- K at the Σ9 symmetric tilt grain boundary with [1-10] tilt axis and (221) habit plane in fcc Au, 1 solute atom per 0.77 nm²: DFT (r2SCAN) (remark: not checked against measurements) free-surface segregation energy from a substitutional site in bulk Au (negative if bound) (solute left where the cleavage finds it) -2.19 eV